When LaLi3As2 (P-3m1) (face: (0 0 1)) is calculated with r²SCAN, with faces that a learned potential relaxed and DFT didn't, the E_f (5 nm NP, from slabs relaxed by MLIP, not DFT) is -1.056 eV/atom. When post-perovskite sodium nickel fluoride is calculated with r²SCAN, with faces that a learned potential relaxed and DFT didn't, the E_f (5 nm NP, from slabs relaxed by MLIP, not DFT) is -2.500 eV/atom. We ran r²SCAN+rVV10, with faces that a learned potential relaxed and DFT didn't on CaAl2Si2-type Cd2BaAs2 (P-3m1) (face: (0 0 1)) and found that its E_f (5 nm NP, from slabs relaxed by MLIP, not DFT) is -0.673 eV/atom. We ran r²SCAN+rVV10, with faces that a learned potential relaxed and DFT didn't on Ni4La3I (P-6m2) and found that its E_f (5 nm NP, from slabs relaxed by MLIP, not DFT) is -0.394 eV/atom. When PrCoSi (P4/nmm) is calculated with r²SCAN, with faces that a learned potential relaxed and DFT didn't, the E_f (5 nm NP, from slabs relaxed by MLIP, not DFT) is -0.420 eV/atom. When IrMnCa2Si2 (P-4m2) is calculated with r²SCAN, with faces that a learned potential relaxed and DFT didn't, the E_f (5 nm NP, from slabs relaxed by MLIP, not DFT) is -0.501 eV/atom. When zirconium silicon selenide (ZrSiSe) (P4/nmm) (face: (0 0 1)) is calculated with r²SCAN, with faces that a learned potential relaxed and DFT didn't, the E_f (5 nm NP, from slabs relaxed by MLIP, not DFT) is -1.032 eV/atom. We ran r²SCAN+rVV10, with faces that a learned potential relaxed and DFT didn't on AlInMgO4 (C2/m) and found that its E_f (5 nm NP, from slabs relaxed by MLIP, not DFT) is -2.633 eV/atom. We ran r²SCAN, with faces that a learned potential relaxed and DFT didn't on TlZr2N (P6_3/mmc) and found that its E_f (5 nm NP, from slabs relaxed by MLIP, not DFT) is -0.852 eV/atom. We ran BEEF-vdW, with faces that a learned potential relaxed and DFT didn't on AgPd2Re2 (P-3m1) (face: (0 0 1)) and found that its E_f (5 nm NP, from slabs relaxed by MLIP, not DFT) is 0.283 eV/atom. When BaAl2O4 (P6322) is calculated with r²SCAN, with faces that a learned potential relaxed and DFT didn't, the E_f (5 nm NP, from slabs relaxed by MLIP, not DFT) is -3.145 eV/atom. We ran r²SCAN, with faces that a learned potential relaxed and DFT didn't on Ta3NiS6 (P6_322) and found that its E_f (5 nm NP, from slabs relaxed by MLIP, not DFT) is -0.989 eV/atom. When LaGaAl (P-6m2) is calculated with PBEsol, with faces that a learned potential relaxed and DFT didn't, the E_f (5 nm NP, from slabs relaxed by MLIP, not DFT) is -0.355 eV/atom. We ran r²SCAN, with faces that a learned potential relaxed and DFT didn't on matlockite-type gadolinium oxychloride and found that its E_f (5 nm NP, from slabs relaxed by MLIP, not DFT) is -3.273 eV/atom. When CoAg2O2 (P-3m1) (face: (0 0 1)) is calculated with r²SCAN, with faces that a learned potential relaxed and DFT didn't, the E_f (5 nm NP, from slabs relaxed by MLIP, not DFT) is -0.649 eV/atom.